First-principles data

m-HfO2, V_Hf-H_i pair, net spin moment: 1 μB for charge 0, 0 μB for charge -1 by DD-r2SCAN (remark: such values missed their lab check) → Eem for electron capture at q = 0 (vertical, if radiative) 2.77 eV, E_opt (vertical), electron photoionization to the conduction band from charge -1 5.92 eV